DFT results

MgLu2Ni9 (R3m); vdW-DF-cx (remark: doubtful); net magnetic moment μ 0.02 Bohr magnetons per atom
Fe4Ni (R-3m), (0001) facet, 10.0 Å thick layer; SOGGA; net magnetic moment μ 2.29 Bohr magnetons per atom
copper(II) hexafluorozirconate (CuZrF6) (C2/m), (001) facet, 4.1 Å thick layer; r2SCAN meta-GGA; net magnetic moment μ 0.12 Bohr magnetons per atom
MnBiSe2Br, thin film exposing the (001) face, ≈13-Å-thick layer; DFT-LDA (remark: not the ground state); net magnetic moment μ 0.98 Bohr magnetons per atom
Fe2CoNi (R3m), (11-20) facet, 4.9 Å thick layer; r2SCAN meta-GGA; net magnetic moment μ 2.17 Bohr magnetons per atom
O3-cobalt dioxide, two-dimensional crystal, 4 layers thick; rVV10; net magnetic moment μ 0.32 Bohr magnetons per atom
UAsS (I4/mmm), (100) facet, 3.8 Å thick layer; GGA-PBEsol; net magnetic moment μ 0.67 Bohr magnetons per atom
CrMnRuSb (F-43m), (110) facet, 6.5 Å thick layer; GGA-PBEsol (remark: doubtful: the cells may be in different spin or electronic states, so their differences needn't come from the stated change); net magnetic moment μ 1.65 Bohr magnetons per atom
CrAl2 (I41/amd); DFT-LDA; net magnetic moment μ 0.79 Bohr magnetons per atom
2H-vanadium diselenide; LDA (VWN); net magnetic moment μ 0.27 Bohr magnetons per atom
CoAl5 (P-3m1); PBEsol+SOC; net magnetic moment μ 0.09 Bohr magnetons per atom
Fe6CoGe (C2/m); HISS; net magnetic moment μ 2.39 Bohr magnetons per atom
Co6Ga4Sn3Ge (C2); GGA-PBEsol (remark: doubtful: it relaxed to a cell whose proportions differ from the given one's by over 8%); net magnetic moment μ 0.11 Bohr magnetons per atom
Co2PtCu4 (P1); r2SCAN meta-GGA; net magnetic moment μ 0.56 Bohr magnetons per atom
BaNbRhO6 (P312), (11-20) facet, 5.3 Å thick layer; r2SCAN meta-GGA; net magnetic moment μ 0.00 Bohr magnetons per atom
uranium oxysulfide (UOS) (P4/nmm), (100) facet, 3.7 Å thick layer; HSE06 hybrid DFT; net magnetic moment μ 0.67 Bohr magnetons per atom